crystal  symmetry  case  method  remark  result
amorphous In-Ga-Zn-O (In:Ga:Zn = 1:4:1)  -  Ga atom (bonded to 4 O at 1.79 to 1.87 Å), defect-free quenched configuration #2  HSE06 on r2SCAN geometries  such values missed their lab check; a learned potential made the glass; the sign means little, as η is near 1  quadrupole coupling C_Q of ⁷¹Ga -16.1 MHz
Ru(0001) (clean surface)  -  tetrakis(dimethylamido)hafnium adsorbed on a full inhibitor layer of 3-hexyne (bound by hexyne → C6H9* + ½ H2; 3.2 per nm²), less one molecule per cell,, in-plane cell area 1.57 nm²  optB88-vdW//r2SCAN+rVV10  not checked against measurements; a better pose may have been missed  molecular adsorption energy (negative if bound) -0.84 eV
[Fe(C<sub>4</sub>H<sub>5</sub>NO<sub>4</sub>)(H<sub>2</sub>O)<sub>3</sub>]⁺ in aqueous solution  -  octahedral, sextet, ligand bound by 1 amine N and 2 carboxyl O; ligand, in any protonation state: L-aspartate  ωB97M-V/SMD//B3LYP-D4 with 12 explicit outer waters  -  total intrinsic atomic orbital charge on the outer waters 0.38 e
polar orthorhombic (Pca21) HfO2 with La on 12.5% of the cation sites and compensating vacancies on 3.12% of the O sites  -  (111) film at 0% biaxial strain, one quasi-random Hf28La4O62 cell  r2SCAN+rVV10  not checked against measurements  lattice constant a 5.259 Å; lattice constant b 5.092 Å; lattice constant c 5.155 Å
the gas-phase reaction MoOBr3 → MoOBr2 + Br  -  -  RPBE//PBE0-D3(BJ)  not checked against measurements  reaction enthalpy at 298 K 263.0 kJ/mol
W(C2H4) adsorbed on W(110)  -  -  RPBE//rev-vdW-DF2  the same calculation in rev-vdW-DF2 missed its lab check  formation energy (against W(s), CH4(g) and H2(g)) 2.73 eV
the reaction Ti(C2H5)(CH3)Cl2* → Ti(CH3)Cl2* + C2H5* on Al-terminated Al3Ti(110)  -  -  optB88-vdW//rev-vdW-DF2  the same calculation in rev-vdW-DF2 missed its lab check  activation barrier from the adsorbed reactant 0.61 eV
ZnO (space group P63mc) doped with 1.2×10²¹ cm⁻³ Se (2.78% of the O sublattice)  -  ordered doping, neutral 3m-symmetry centers, lattice parameters constrained to those of the undoped r2SCAN crystal  DFT (r2SCAN)  not checked against measurements  mean nearest-neighbor distance of Se 2.319 Å; shortest nearest-neighbor distance of Se 2.311 Å; longest nearest-neighbor distance of Se 2.342 Å; displacement of Se from the lattice site 0.06 Å; mean nearest-neighbor distance of the replaced atom in the undoped host 1.973 Å
monoclinic ZrO2  P21/c  vacancy of Zr, net spin 1 μB at charge -1 and 0 μB at charge -2, in a metastable form at charge -1  hybrid DFT (HSE06)  one charge is never the lowest (negative U); the host also self-traps holes; such barriers missed their lab check, and real ones can be far lower  Marcus capture barrier (hole capture at charge -2) 0.04 eV
amorphous In-Ga-Zn-O (In:Ga:Zn = 1:1:4)  -  O atom (neighbours Ga at 1.82 Å (which has 4 O), Zn at 1.94 Å (4 O), Zn at 2.08 Å (5 O)), defect-free quenched configuration #1  LAK ΔSCF on r2SCAN geometries  not checked against measurements; a learned potential made the glass  core-level O 1s binding-energy shift (relative to its element's mean in the defect-free film) -0.17 eV
N dangling bond (backed by three Ga) near the interface of Al<sub>2</sub>SiO<sub>5</sub> on GaN(0001)  -  1.0 Å into the GaN from interface 2, the N face, (000-1), of GaN against Al2SiO5, total charge 0, reaction: N• + H2 → N-H + H  LC-ωPBE  one path at one site in one model; not checked against measurements  energy of the initial state relative to the neutral dangling bond alone and H2 in the gas 0.19 eV; energy of the transition state relative to the neutral dangling bond alone and H2 in the gas 0.52 eV; energy of the final state relative to the neutral dangling bond alone and H2 in the gas -0.33 eV; reaction energy from separated reactants to separated products -0.42 eV
an isolated pair of neutral H and Pt atoms  -  lowest electronic state found, classical scattering by the repulsive part of the potential, by centre-of-mass energy  scalar-relativistic Hartree-Fock  not checked against measurements  momentum-transfer cross section (at 100 eV) 1.17 Å²; momentum-transfer cross section (at 300 eV) 0.595 Å²; momentum-transfer cross section (at 1000 eV) 0.233 Å²; momentum-transfer cross section (at 3000 eV) 0.0860 Å²
gas-phase dissociation SiCl4(NHMe2)⁻ → SiCl4⁻ + HNMe2  -  -  ωB97M-V//ωB97X-D3(BJ)  not checked against measurements  dissociation energy at 0 K 0.27 eV
Cr-doped polar orthorhombic Hf<sub>0.5</sub>Zr<sub>0.5</sub>O<sub>2</sub> (Pca2₁) with Cr on 18.8% of cation sites and charge-compensating vacancies on 4.69% of O sites  -  fully relaxed (zero stress), one Hf<sub>13</sub>Zr<sub>13</sub>Cr<sub>6</sub>O<sub>61</sub> SQS realization, single ferroelectric domain, Voigt axes 1 ∥ long lattice vector and 3 ∥ P counted from fluorite  DFT-LDA  not checked against measurements; uncertain, as one strain is very soft  piezoelectric constant d33 -5.5 pm/V; piezoelectric constant d31 1.1 pm/V; piezoelectric constant d32 -1.7 pm/V; piezoelectric constant d15 -2.8 pm/V; piezoelectric constant d24 6.6 pm/V
HfO<sub>4</sub>Zr  P-1  Ti replacing Hf, ordered alloy  r2SCAN with HSE06 band edges  a further charge may be stable; this method missed its lab check  highest stable charge 0.00 e; lowest stable charge -2 e
H-terminated Si(110)  -  reaction H* + H* → H2(g) (recombinative desorption) at two bonded surface atoms (Ge-H and Ge-H), in-plane supercell area 1.25 nm²  HSE06-D3(BJ)//r2SCAN+rVV10 with a ωB97M-V cluster correction  r2SCAN+rVV10 missed its lab check on barriers; a higher saddle may lie on the way; other bonds change too; the surface rearranged as it relaxed  activation barrier 2.69 eV; reverse barrier (from the adsorbed products) 1.18 eV
gaseous Sb(OMe)2⁻  -  singlet, anion of: dimethoxoantimony  ωB97X-D3(BJ)  -  Hirshfeld charge on the Sb atom -0.20 e; Hirshfeld charge on each methoxo ligand -0.40 e
initially bare anatase TiO2(101), after replacing 0.9 O per nm² by 2 Cl each  -  reaction O(surface) + Cl2(g) → 2 Cl(surface) + 1/2 O2(g), 1.16 nm² cell  RPBE//r2SCAN+rVV10  not checked against measurements  mean reaction energy (from zero up to this coverage) 0.17 eV
the gas-phase protolysis Pt(CH3)2(cod) + HCOOH → Pt(HCOO)(CH3)(cod) + CH4  -  cod: 1,5-cyclooctadiene  transition-state theory with Eckart tunneling on PW6B95-D3(BJ)//ωB97X-D3(BJ)  the same calculation in ωB97M-V missed its lab check on rates  log10 of the rate constant in cm³ molecule⁻¹ s⁻¹ (100 °C, high-pressure limit) -25.5; log10 of the rate constant in cm³ molecule⁻¹ s⁻¹ (200 °C, high-pressure limit) -23.3; log10 of the rate constant in cm³ molecule⁻¹ s⁻¹ (300 °C, high-pressure limit) -21.8; log10 of the rate constant in cm³ molecule⁻¹ s⁻¹ (400 °C, high-pressure limit) -20.7
low-density non-crystalline InGaZnO<sub>4</sub> (mass density 5.24 g/cm³)  -  O atom (bonded to 1 In, 1 Ga and 1 Zn at 1.84 to 2.11 Å), defect-free quenched configuration #1  LAK on r2SCAN geometries  such values missed their lab check; a learned potential made the glass  quadrupole coupling C_Q of ¹⁷O 4.44 MHz
shorted metal-ferroelectric-metal structure of Pca2_1 Hf<sub>0.5</sub>Zr<sub>0.5</sub>O<sub>2</sub>(111) with Ru(0001) as top and bottom electrodes  -  6 cation planes thick, ordered alloy, hcp Ru strained to fit the film, abrupt single-domain model, polarization counted from cubic fluorite, with 1/2 O removed and 1/2 F added for each outermost cation at its top interface, polarized away from the top interface  LDA on r2SCAN+rVV10 geometries  not checked against measurements; includes any change in the interface's reconstruction  energy change from the stoichiometric interface (relative to O2 and F2 at 0 K, uncorrected) 0.09 eV per O replaced
W2N  I41/amd  randomly placed W vacancies, 3.1 per 100 lattice sites, or 5% of the W sites  DFT (PBEsol)  -  density 17.2 g/cm³; volume change from the perfect crystal with as many sites (uncertain by 0.5 points or more) -0.9 %
Nb on the W sublattice in 2D Janus WSSe (2H, free-standing monolayer)  -  -  r2SCAN+rVV10  depends on the cell's size; such values missed their lab check  transition level above valence band (+1/0) -0.27 eV; transition level below conduction band (+1/0) 2.12 eV; transition level relative to the vacuum level (+1/0) -5.94 eV
Sr and Si co-doped wurtzite GaN (8.33% and 8.33% of cation sites, respectively)  -  unstressed single-domain crystal, disorder represented by a single Ga<sub>40</sub>Sr<sub>4</sub>Si<sub>4</sub>N<sub>48</sub> quasirandom cell  DFT-LDA  the same calculation in r2SCAN+rVV10 missed its lab check  piezoelectric constant d33 4.4 pm/V; piezoelectric constant d31 -1.9 pm/V; piezoelectric constant d15 -4.6 pm/V; piezoelectric constant d33,f of a clamped film (along c) 3.13 pm/V
wurtzite GaN  P63mc  B on Ga's site, charge 0, C3v symmetry, local vibrational mode: the 3rd highest of 4, 2-fold degenerate, in a phonon gap  DFT (r2SCAN)  its lab check passed, but had no case like this  harmonic wavenumber 457 cm-1; harmonic wavenumber (¹⁰B in place of ¹¹B at the defect's B) 461 cm-1
CO adsorbed on Al-terminated RuAl(100)  -  -  RPBE//rev-vdW-DF2  the same calculation in rev-vdW-DF2 missed its lab check on binding energies  harmonic free energy of adsorption at 10 Pa (200 °C) 0.51 eV; harmonic free energy of adsorption at 10 Pa (300 °C) 0.72 eV; harmonic free energy of adsorption at 10 Pa (400 °C) 0.94 eV
single substitutional Mg impurity in the surface plane of Nb(110)  -  -  RPBE on rescaled rev-vdW-DF2 geometries  the same calculation in rev-vdW-DF2 missed its lab check on pure metals  substitution energy (Mg taken from solid Mg, Nb returned to solid Nb) -0.15 eV; segregation energy (from the like site 4.6 Å deep, negative if this site is favored) -0.93 eV
GeSi<sub>3</sub>  P-4m2  Li interstitial defect, ordered alloy  HSE06 + a hydrogenic model with r2SCAN's band mass  a lower state may be missing; this method missed its lab check  transition level above valence band (+1/0) 0.90 eV; transition level below conduction band (+1/0) 0.03 eV
HF adsorbed on monolayer WS<sub>2</sub> (freestanding)  -  adsorbed as the whole molecule, 0.72 per square nanometre  r2SCAN+rVV10  -  shortest hydrogen bond (F-H···S, from the adsorbate's H to the acceptor) 2.33 Å; largest change in F-H bond length on adsorption 0.008 Å
the reaction AlH(CH3)2* → AlH(CH3)* + CH3* on Al-terminated θ-CuAl2(001) precovered with 6.8 CH3 per nm²  -  1.46 nm² cell  harmonic transition-state theory on optB88-vdW//rev-vdW-DF2  the same calculation in rev-vdW-DF2 missed its lab check on clean surfaces' barriers; the saddle has no imaginary mode on a rigid slab; the surface itself rearranges; the layer rearranges into a higher form than its reference, and a lower one may exist  log10 of the reaction probability per collision from the gas (300 °C, if the layer doesn't block it) -4.9
the gas-phase reaction cyclo[C(CH2CH3)(SiI3)CHCHCHCH] → cyclo[C(CHCH3)CHCHCHCH] + SiHI3  -  -  PBE0-D3(BJ)  the same calculation in ωB97M-V missed its lab check on main-group barriers  activation enthalpy at 298 K (one step) 279.1 kJ/mol; activation entropy at 298 K and 1 bar (one step) 4 J/(mol K)
hydrogenation of the surface acac ligand to Hacac* by CH<sub>3</sub>OH*, leaving CH<sub>3</sub>O*, on Ir(111)  -  Hacac: acetylacetone (enol), acac: acetylacetonate  optB88-vdW//rev-vdW-DF2  the same calculation in rev-vdW-DF2 missed its lab check; the top lies below the separated reactants or products  activation barrier from the separately adsorbed reactants 0.09 eV